First-principles data

Task: estimate the DFT (r2SCAN) result for Sc2HfZrIr2Co2 in P-4m2, #115 (remark: doubtful: it includes the strain energy of another functional's geometry).
Answer: alloy formation enthalpy from the F-43m parent compounds ScHfIrCo and ScZrIrCo 100.3 meV/atom

Q: What does hybrid DFT (HSE06) give for Ag substituting for Mg in MgGeP2 in I-42d (6.25% Ag) (remark: doubtful)?
A: The net magnetic moment of the simulation cell (spin only) is 1 μ_B.

Q: What does hybrid DFT (HSE06) give for MoNiCu intermetallic in P-6m2, #187 (remark: doubtful: it includes the strain energy of another functional's geometry)?
A: The ΔEf is 0.19 eV atom⁻¹.

Task: estimate the DFT (r2SCAN) result for the (110) surface of CaZn intermetallic in Pm-3m, #221 (5.1 Å thin film).
Answer: calculated Eg 0.00 eV

Task: estimate the DFT-LDA result for an ultrathin sheet of WMoSeTe3 in Pmn21, #31 (2 ML) (remark: doubtful).
Answer: ionisation energy 5.30 eV

Task: estimate the WC result for Mg replacing Ca in Ca2LaIn9 intermetallic in P4/mmm, #123 (sublattice concentration 1/4).
Answer: mean density of states in a window of roughly ±0.4 eV centred on EF 0.494 states/eV per atom

Task: estimate the DFT (r2SCAN) result for the (010) surface of Pb4SSeTe2 in C2/m (11.0 Å film).
Answer: electron affinity 4.14 eV

Task: estimate the hybrid DFT (HSE06) result for a neutral In-site vacancy (4-fold site) in copper bismuth indium selenide (CuBiIn4Se8) in R3m, #160 (28 atoms per supercell) (remark: doubtful: the moment doesn't fit the electron count, so bands are partly filled on this k-mesh).
Answer: calculated max. energy gap near EF 0.590 eV, calculated E_LUMO − E_HOMO 0.000 eV, net magnetic moment of the simulation cell (spin only) 1.25 μ_B and maximum spin magnetic moment on a single atom 0.109 μ_B

Q: What does DFT (PBEsol) give for Mg3Sc4Rh intermetallic in P4/mmm, #123?
A: The mean density of states in a window of roughly ±0.2 eV centred on EF is 0.991 states/eV per atom, the Hill shear modulus is 22.00 GPa, the VRH-averaged elastic modulus E is 58.47 GPa, the elastic modulus C11 is 86.87 GPa, the elastic modulus C12 is 53.25 GPa and the elastic modulus C13 is 54.28 GPa.

Task: estimate the GW (G0W0 from r2SCAN) result for Fe replacing Ni in magnesium nickel oxide (MgNiO2) in Pmmm, #47 (sublattice concentration 1/8) (remark: doubtful).
Answer: calculated max. energy gap near EF 2.330 eV

Q: What does hybrid DFT (HSE06) give for the (010) surface of barium strontium rhenium oxide (Ba2SrReO6) in C2/m, #12 (8.9 Å thin film) (remark: doubtful: it includes the strain energy of another functional's geometry)?
A: The surface energy per unit area is 0.80 J/m2.

Task: estimate the DFT (r2SCAN) result for Ta2Mo3S5Se5 in Cm.
Answer: calculated Eg 0.00 eV

Task: estimate the r2SCAN+SOC result for platinum palladium nickel germanide (PtPd2Ni5Ge8) in Pm, #6.
Answer: mean density of states in a window of roughly ±0.4 eV centred on EF 0.302 states/eV per atom

Q: What does DFT (PBEsol) give for USbBi in P4/nmm, #129?
A: The net magnetic moment μ is 0.66 μB/atom.

Task: estimate the DFT-LDA result for scandium nickel carbide (ScNiC2) in P4/nmm, #129 (remark: doubtful: it includes the strain energy of another functional's geometry).
Answer: ΔEf -0.37 eV atom⁻¹

Task: estimate the r2SCAN+D3(BJ) result for neutral Li at an interstitial site in zirconium tin platinum sulfide (Zr2Sn2PtS10) in P-3m1, #164 (45 atoms per supercell).
Answer: maximum atomic displacement in the host lattice 0.228 angstrom

Task: estimate the rev-vdW-DF2 result for a neutral Sb-on-Pd antisite (site 2 of 2) in palladium indium antimonide (Pd6InSb) in P-6m2, #187 (24 atoms per supercell, pure elements as reference) (remark: doubtful: it includes the strain energy of another functional's geometry).
Answer: energy of formation 1.40 eV

Task: estimate the v2-sregTM result for a neutral Al vacancy in La6Al2O in Fm-3m (36-atom cell).
Answer: mean density of states in a window of roughly ±0.4 eV centred on EF 1.185 states/eV per atom

Task: estimate the DFT (PBEsol) result for the (010) surface of In4PAs3 in Cm, #8 (4.3 Å thin film).
Answer: calculated Eg 1.56 eV

Q: What does hybrid DFT (HSE06) give for As replacing S in Mg2OS in Pmmn, #59 (sublattice concentration 1/8)?
A: The calculated max. energy gap near EF is 2.341 eV, the calculated E_LUMO − E_HOMO is 1.203 eV, the net magnetic moment of the simulation cell (spin only) is 1 μ_B and the maximum spin magnetic moment on a single atom is 0.405 μ_B.

Task: estimate the GAM result for the (100) surface of calcium gallium germanide (Ca3Ga2Ge2) in Immm, #71 (10.1 Å thin film) (remark: doubtful: it includes the strain energy of another functional's geometry).
Answer: surface energy per unit area 0.80 J/m2

Q: What does DFT-LDA give for a neutral O vacancy (site 1 of 3) in MgO in Ibam (48-atom cell)?
A: The calculated max. energy gap near EF is 1.865 eV and the calculated E_LUMO − E_HOMO is 1.403 eV.
When undoped MgO (Fm-3m) is measured, the band gap is 7.8 eV (direct).

Task: estimate the hybrid DFT (HSE06) result for NaIn2I3 in Immm.
Answer: average volume per atom 40.6 A^3/atom

Q: What does hybrid DFT (HSE06) give for Ca replacing Sr (18-fold site) in Sr5InAl8 intermetallic in R-3m, #166 (sublattice concentration 1/20)?
A: The mean density of states in a window of roughly ±0.4 eV centred on EF is 0.368 states/eV per atom.

Task: estimate the HSEsol result for CdInGaGeN4 in I-4.
Answer: calculated Eg 1.84 eV

Q: What does SevenNet-l3i5 (machine-learned potential) give for the (100) surface of Ti4Nb4Ir intermetallic in I4/mmm, #139 (9.6 Å thin film)?
A: The surface energy per unit area is 1.56 J/m2.

Task: estimate the r2SCAN+rVV10 result for a neutral Ni-site vacancy (9-fold site) in YNi4Ga6 intermetallic in P-6m2, #187 (33 atoms per supercell).
Answer: mean density of states in a window of roughly ±0.4 eV centred on EF 0.359 states/eV per atom

Task: estimate the DFT-LDA result for Heusler MnRh2Si.
Answer: mean density of states in a window of roughly ±0.4 eV centred on EF 0.616 states/eV per atom, spin polarization near the Fermi level -14.69 %, maximum spin magnetic moment on a single atom 3.405 μ_B, spin-orbit-induced magnetic anisotropy energy (positive for an easy axis) 0.000 meV/atom, magneto-crystalline anisotropy energy (MAE) per volume (positive values favour an easy axis) 0.000 MJ/m³ and orbital magnetic moment of the most magnetic element 0.034 μ_B

Q: What does r2SCAN+rVV10 give for a neutral Cu-on-Al antisite in Cu2InAlSSe3 in P1 (40-atom cell, from the pure elements) (remark: doubtful: it includes the strain energy of another functional's geometry)?
A: The energy of formation is 2.35 eV.

Q: What does TASK give for N replacing O (4-fold site) in zirconium titanium oxide (Zr3TiO8) in P-43m, #215 (12.5% N-doped)?
A: The calculated max. energy gap near EF is 3.247 eV and the calculated E_LUMO − E_HOMO is 0.000 eV.

Q: What does HISS give for a neutral Cl-site vacancy in a sheet of TeAsCl (36 atoms per supercell)?
A: The calculated max. energy gap near EF is 1.736 eV, the net magnetic moment of the simulation cell (spin only) is 1 μ_B and the maximum spin magnetic moment on a single atom is 0.096 μ_B.

Task: estimate the DFT (r2SCAN) result for the (010) surface of Cu2CdGeS3Te in Cm, #8 (11.9 Å thin film).
Answer: calculated min. direct gap 1.139 eV